DFT results

With r²SCAN shifted to the HSE06 gap, we obtain for Li2B2Se5 in C2/c a calculated offset of the absorption onset above the band gap of 0.30 eV, a direct absorption onset at α = 10 μm⁻¹ of 3.16 eV, a direct absorption coefficient at 589 nm of 0.00 per μm and a theoretical maximum power conversion efficiency of a 0.5 μm thick solar cell from direct absorption of 6.2 %.

Calculations on half-Heusler GdPtBi with r²SCAN+rVV10 yield a Bi 6s orbital occupancy per atom of 1.7, a Bi 6s-band center vs. EF (occupied states) of -11.65 eV, a Bi 6p orbital occupancy per atom of 3.5 and a Bi 6p-band center vs. EF (occupied states) of -3.27 eV.

With r²SCAN+rVV10, we obtain for LiAgBr3 in Cc, monoclinic a dNN(Ag–Br) of 2.59 Å and a dNN(Li–Br) of 2.65 Å.

With r²SCAN, we obtain for Y3TaPt12 in P4/mmm, tetragonal (remark: metallic, and in good metals electrons carry most of the heat) a B/G ratio of 2.33, a speed of sound (longitudinal) of 4.31 km s⁻¹, a transverse elastic wave velocity vt of 2.25 km s⁻¹, an average sound velocity of 2.52 km s⁻¹, a TD of 293 K and a minimum lattice thermal conductivity κ_min of 0.75 W m-1 K-1.